DFT (r2SCAN) gives Al5SiP4 (R3m) a calculated band gap of 0.0 eV.

r²SCAN, for the best-conducting or the mean polarisation predicts that Nd7ThB48 (P4/mmm) has a first plasmon energy Ep (best-conducting or mean polarisation) of 1.95 eV.

r²SCAN+rVV10, harmonic predicts that Ba2Ge4Te3Se7 (F-43m) has a lowest Γ-point optical phonon frequency (r2SCAN, negative if imaginary) of -12 cm⁻¹, a max. phonon frequency at q = 0 (r2SCAN, without NAC) of 315 cm⁻¹, a lowest r2SCAN vibrational frequency among modes that double the unit cell (negative for an imaginary mode) of 20 cm⁻¹, a max. imag. phonon freq. (r2SCAN, listed as negative, 0 if none) of -12 cm⁻¹ and a maximum phonon frequency (r2SCAN) of 315 cm⁻¹.

DFT (r2SCAN) gives the (013) surface of HoScPd (Pnma) a workfunction of 3.4 eV.

r²SCAN+rVV10 predicts that Ag2ScInTe4 (I-42m) has an elastic shear modulus of 8 GPa and a Young's modulus of 23 GPa.

DFT (r2SCAN) gives Hf5N4 (I4/m) a ΔHf of -1.7 eV/atom.

DFT (r2SCAN) gives YTh5N4 (P-3m1) a volume per atom of 21 Å^3/atom.

r²SCAN+U gives Mg2MnF6 (P-31m) (remark: the magnetic order is undecided) a largest atom-resolved magnetic moment of 4.32 μ_B, a saturation magnetization of 0.00 T and an E(lowest non-FM order) − E(FM) of 0.0 meV per magnetic atom.

DFT (r2SCAN) predicts that the (130) face of Ag2Zn2ThSiO4(AsO4)2 (C2/c) (remark: perhaps lowered by a distortion) has a surface energy γ of 0.6 J/m².

DFT (r2SCAN) gives TiMoN2 (P6_3/mmc) a ρ of 7.27 g cm⁻³, an E_coh per atom of 6.09 eV/atom and a N(EF) of 0.434 per eV per atom.

hybrid DFT (HSE06) predicts that 3R-AgScO2 has a calculated smallest direct band-gap energy Eg,dir of 4.16 eV.

r²SCAN+rVV10 gives ZnSeO4 (I-4) a ΔHf of -1.0 eV/atom. Measurements on ZnSeO4 (phase not stated) find a formation enthalpy of -664.73 kJ/mol, or -1.1482 eV/atom (298.15 K, solution calorimetry).

DFT (r2SCAN) gives Rb3ReO5 (P2_1) a net magnetization of 0.0 μB per atom.

G0W0@r²SCAN gives In3AlP4 (P-43m) a hole complexity factor (G0W0) of 2.6, a single-shot GW effective mass of holes in the lightest direction of 0.69 m_e, a maximum directional hole effective mass (G₀W₀) of 0.69 m_e, an assured hole complexity factor (G0W0) of 2.6 and an assured DOS mass md* for holes from G₀W₀ of 1.31 m_e.

DFT (r2SCAN) predicts that CaAg2SiSe4 (I222) has a ρ of 5.08 g cm⁻³ and an E_coh per atom of 3.63 eV/atom.

DFT (r2SCAN) predicts that ZnPt3O7 (Pnma) has a net magnetization of 0.0 μB per atom.